Calculated properties

[MACE-MPA-0+D3(BJ) (machine-learned potential)] ordered Al1.5Ga0.5O3 (Cm): enthalpy of mixing ΔH_mix from the C2/m end members Al2O3 and Ga2O3 = 1.879 meV per atom